| Formula | Functional | Remark | Result |
|---|---|---|---|
| amorphous Ge39Se54Te7 | r2SCAN+rVV10 | a learned potential made the glass | density 4.487 g/cm³; Young's modulus 21.141 GPa; mean coordination 2.770; mean bond length 2.431 Å; formation energy -0.155 eV/atom |
| amorphous Sb48Te35Se17 | r2SCAN+rVV10 | a learned potential made the glass | harmonic heat capacity (100 K) 0.177 J/(g K); harmonic heat capacity (150 K) 0.196 J/(g K); harmonic heat capacity (200 K) 0.203 J/(g K); harmonic heat capacity (250 K) 0.207 J/(g K); harmonic heat capacity (300 K) 0.209 J/(g K); harmonic heat capacity (400 K) 0.211 J/(g K) |
| amorphous Ga22Se78 | r2SCAN+rVV10 | a learned potential made the glass; this method failed its lab check; its conductivities tend to be low | Allen-Feldman thermal conductivity (600 K) 0.158 W/(m K) |
| amorphous Al0.66Si0.34O0.8N0.58 | r²SCAN | a learned potential made the glass | static dielectric constant 8.685 |
| amorphous In50Sn50 oxide | r2SCAN+rVV10 | a learned potential made the glass | harmonic heat capacity (100 K) 0.159 J/(g K); harmonic heat capacity (150 K) 0.234 J/(g K); harmonic heat capacity (200 K) 0.292 J/(g K); harmonic heat capacity (250 K) 0.335 J/(g K); harmonic heat capacity (300 K) 0.366 J/(g K); harmonic heat capacity (400 K) 0.405 J/(g K) |
| amorphous B53Si47 oxynitride with 45% N | r2SCAN+rVV10 | a learned potential made the glass | mean Born charge (B) 2.06 e; mean Born charge (N) -2.01 e; mean Born charge (O) -1.74 e; mean Born charge (Si) 3.28 e |
| amorphous W55P24Si21 | r²SCAN | a learned potential made the glass | Kubo-Greenwood resistivity at 300 K 226 μΩ cm |
| amorphous Ta2O5-La2O3-HfO2 (molar ratio 30.5:25.8:43.8) | r2SCAN+rVV10 | a learned potential made the glass | Cahill-Pohl minimum thermal conductivity at 300 K 0.75 W/(m K); Cahill-Pohl minimum thermal conductivity at high temperature 0.80 W/(m K); longitudinal speed of sound 4.22 km/s; transverse speed of sound 2.14 km/s |